Simulation summary

According to DFT (PBEsol), Y2AlGaO6 (yttrium aluminum gallium oxide) (R-3) (remark: doubtful: the cell and its end members may not have kept one structure) has a mixing energy relative to YAlO3 and YGaO3 in the R-3c structure of 3.397 meV atom⁻¹.